Simulation summary

the reaction CHCCHCC* → CCCHCC* + H* on Al/Co-terminated CoAl(110) precovered with 14.3 Al per nm², 0.91 nm² cell / rev-vdW-DF2 (remark: the surface itself rearranges) / length of the breaking C-H bond in the transition state 1.76 angstrom / imaginary frequency of the transition state (magnitude, rigid slab) 1050 cm⁻¹ / E_ZPE(TS) − E_ZPE(IS) -0.16 eV
splitting of chemisorbed CH₃CH into adsorbed CH₃C and a hydrogen adatom on Al-terminated Ni₂Al₃(101̄1) / rev-vdW-DF2 / length of the breaking C-H bond in the transition state 1.61 angstrom / imaginary frequency of the transition state (magnitude, rigid slab) 1040 cm⁻¹ / Bader charge on the adsorbate in the transition state (net) -2.10 e / E_ZPE(TS) − E_ZPE(IS) -0.15 eV
cleavage of CH₃C(CH)CH* into CH₃C(C)CH* and H* on the Al/Cu-terminated (101) surface of θ-phase CuAl₂ / rev-vdW-DF2 / length of the breaking C-H bond in the transition state 1.63 angstrom / imaginary frequency of the transition state (magnitude, rigid slab) 1075 cm⁻¹ / Bader charge on the adsorbate in the transition state (net) -2.64 e / E_ZPE(TS) − E_ZPE(IS) -0.20 eV
reaction Ru(EtCp)2* → Ru(cyclo[C(CHCH3)CHCHCHCH])(EtCp)* + H* on Al-terminated RuAl(100) precovered with 13.6 H per nm², 1.61 nm² cell / rev-vdW-DF2 / length of the breaking C-H bond in the transition state 1.56 angstrom / imaginary frequency of the transition state (magnitude, rigid slab) 1310 cm⁻¹ / Bader charge on the adsorbate in the transition state (net) -0.59 e / E_ZPE(TS) − E_ZPE(IS) -0.16 eV
the reaction CH2CNHCH2* → CH2CNHCH* + H* on Ni(111) / rev-vdW-DF2 / length of the breaking C-H bond in the transition state 1.68 angstrom / imaginary frequency of the transition state (magnitude, rigid slab) 818 cm⁻¹ / Bader charge on the adsorbate in the transition state (net) -0.57 e / E_ZPE(TS) − E_ZPE(IS) -0.17 eV
NiSi(010) surface step CH₃CH(CH₂)NC(CH₃)NCH(CH₃)CH₃(ad) → CH₃CH(CH₂)NC(CH₂)NCH(CH₃)CH₃(ad) + H(ad) (Ni/Si-terminated, cell edges b < a < c) / rev-vdW-DF2 / length of the breaking C-H bond in the transition state 1.61 angstrom / imaginary frequency of the transition state (magnitude, rigid slab) 758 cm⁻¹ / Bader charge on the adsorbate in the transition state (net) -1.90 e / E_ZPE(TS) − E_ZPE(IS) -0.22 eV
reaction Ru(acac)2(CO)₂* → Ru(CH₃C(O)CHC(CH₂)O)(acac)(CO)₂* + H* on Ru(0001) predosed with 5.0 O per nm², 1.59 nm² cell, acac: acetylacetonate / rev-vdW-DF2 / length of the breaking C-H bond in the transition state 1.45 angstrom / imaginary frequency of the transition state (magnitude, rigid slab) 813 cm⁻¹ / Bader charge on the adsorbate in the transition state (net) -0.71 e / E_ZPE(TS) − E_ZPE(IS) -0.11 eV
surface reaction CH₃CNCH₃* → CH₃NCCH₂* + H* over η2-CuAl(001) (Al/Cu termination, b < c < a setting) / rev-vdW-DF2 / length of the breaking C-H bond in the transition state 1.73 angstrom / imaginary frequency of the transition state (magnitude, rigid slab) 736 cm⁻¹ / Bader charge on the adsorbate in the transition state (net) -1.64 e / E_ZPE(TS) − E_ZPE(IS) -0.18 eV